First-principles data

near-interface O vacancy in SiO2/Si(110), 0.7 Å into the amorphous SiO2 from interface 1, total charge 0, reaction: Si-Si + H2 → Si-H + H-Si
functional: HISS
remark: one path at one site in one model; may include a change elsewhere in the stack; not checked against measurements
activation barrier in the forward direction: 1.57 eV
activation energy for the reverse reaction, Ea,r: 2.75 eV
energy of reaction (final minus initial state): -1.17 eV

inward diffusion of Si at the Cu(100) surface, 1.7 Si atoms/nm², from its most stable site on the surface to that 2.15 to 4.3 Å deep
functional: r2SCAN+rVV10 on rescaled rev-vdW-DF2 geometries
remark: not checked against measurements; a whole plane shifted sideways, so it may depend on the slab's size; the saddle leads to a state with a displaced host atom
Ea (overall, without ZPE): 2.92 eV